DFT results

r2SCAN+rVV10 predicts that GeBi2Te4 in R-3m, no. 166 (uniaxial strain ∥ [11-20]: -1.2%) has a calculated Eg^dir of 0.851 eV. In the lab, unstrained GeBi2Te4 (R-3m) shows a band gap of 0.18 eV.
WC predicts that Hf4TiV in Amm2, no. 38 (remark: doubtful: it includes the strain energy of another functional's geometry) has a formation enthalpy of 0.14 eV atom⁻¹.
DFT (PBEsol) predicts that Zr2VCu3 in P4/mmm, no. 123 (remark: without LO-TO splitting) has a highest phonon wavenumber at q = 0 (without LO–TO splitting) of 226 cm^-1.
DFT (r2SCAN) predicts that Sr2GaP2O8F2 in P21/c, no. 14 (+1.5% equibiaxial strain in (001), other strain components zero) has an energy relative to the unstrained structure of 3.448 meV per atom and a mean in-plane normal stress in the tension-positive convention of 2.790 GPa.